{"compound": "clean TiN(100)", "system": "MoCl5 adsorbed on a full inhibitor layer of imidazole (bound by imidazole → C3H3N2* + ½ H2; 3.9 per nm²), less one molecule per cell,, 1.78 nm² surface unit cell, gas-phase pressure of 10 Pa", "method": "transition-state theory on rev-vdW-DF2//r²SCAN+rVV10", "remark": "not checked against measurements; the inhibitors move aside, over an unknown barrier; with estimated vibrations", "log10 of the equilibrium fractional coverage by the intact molecule at 400 °C, ignoring reactions": 0.0}
{"compound": "clean molybdenum (110) surface", "system": "MoO2Br2 adsorbed on a full inhibitor layer of butanethiol (bound by BuSH → C4H9S* + ½ H2; 5.9 per nm²), 1.54 nm² surface unit cell, gas-phase pressure of 10 Pa", "method": "transition-state theory on optB88-vdW//r²SCAN+rVV10", "remark": "not checked against measurements; it binds more strongly between the inhibitors; rates may be too high at low temperature; the adsorbed precursor is ionized, so this holds only at about one per cell; with estimated vibrations", "log10 of the equilibrium fractional coverage by the intact molecule at 400 °C, ignoring reactions": -7.8}
{"compound": "amorphous SiO2 with 4.1 OH per nm²", "system": "MoO2Cl2 adsorbed on a full inhibitor layer of phenylphosphonic acid (bound by PhPO3H2 + OH* → PC6H6O3* + H2O; 3.4 per nm²), 1.45 nm² cell, gas at 10 Pa", "method": "transition-state theory on rev-vdW-DF2//r²SCAN+rVV10", "remark": "not checked against measurements; one patch of a glass that a learned potential made; the slab has a lower form; with estimated vibrations", "log10 of the equilibrium fractional coverage by the intact molecule at 400 °C, ignoring reactions": -7.7}
{"compound": "amorphous MoO3 with 4.1 OH per nm² (a model of molybdenum's native oxide)", "system": "tricarbonyl(trimethylenemethane)ruthenium adsorbed on a full inhibitor layer of pyridine (bound by pyridine → C5H4N* + H*; 2.0 per nm²), less one molecule per cell,, 1.46 nm² cell, gas at 10 Pa", "method": "transition-state theory on HSE06-D3(BJ)//r²SCAN+rVV10", "remark": "not checked against measurements; one patch of a glass that a learned potential made; with estimated vibrations", "log10 of the equilibrium fractional coverage by the intact molecule at 250 °C, ignoring reactions": -6.9}
{"compound": "a-Al₂O₃ with a surface OH coverage of 7.2 per nm²", "system": "Mo(CO)6 adsorbed on a full inhibitor layer of trimethoxy(phenyl)silane (bound by SiPh(OMe)3 + H* → SiC8H11O2* + CH4O; 1.8 per nm²), 1.11 nm² surface unit cell, gas-phase pressure of 10 Pa", "method": "transition-state theory on r²SCAN+rVV10", "remark": "not checked against measurements; one patch of a glass that a learned potential made; the slab has a lower form; with estimated vibrations", "log10 of the equilibrium fractional coverage by the intact molecule at 250 °C, ignoring reactions": -7.5}
{"compound": "a-HfO₂ with a surface OH coverage of 6.7 per nm²", "system": "trimethylindium adsorbed on a full inhibitor layer of (dimethylamino)trimethylsilane (bound by SiMe3(NMe2) + H* → SiC3H9* + C2H7N; 2.5 per nm²), 1.19 nm² surface unit cell, gas-phase pressure of 10 Pa", "method": "transition-state theory on optB88-vdW//r²SCAN+rVV10", "remark": "not checked against measurements; one patch of a glass that a learned potential made; with estimated vibrations", "log10 of the equilibrium fractional coverage by the intact molecule at 250 °C, ignoring reactions": -10.7}
{"compound": "clean tungsten (110) surface", "system": "triisobutylaluminium adsorbed on a full inhibitor layer of (dimethylamino)trimethylsilane (bound by SiMe3(NMe2) → SiC5H14N* + ½ H2; 2.0 per nm²), 1.48 nm² surface unit cell, gas-phase pressure of 10 Pa", "method": "transition-state theory on rev-vdW-DF2//r²SCAN+rVV10", "remark": "not checked against measurements; with estimated vibrations", "log10 of the equilibrium fractional coverage by the intact molecule at 250 °C, ignoring reactions": -9.3}
{"compound": "clean copper (111) surface", "system": "HfCl4 adsorbed on a full inhibitor layer of phenylphosphonic acid (bound by PhPO3H2 → PC6H6O3* + ½ H2; 4.7 per nm²), less one molecule per cell,, 1.48 nm² surface unit cell, gas-phase pressure of 10 Pa", "method": "transition-state theory on rev-vdW-DF2//r²SCAN+rVV10", "remark": "not checked against measurements; it binds more strongly between the inhibitors; with estimated vibrations", "log10 of the equilibrium fractional coverage by the intact molecule at 250 °C, ignoring reactions": -8.8}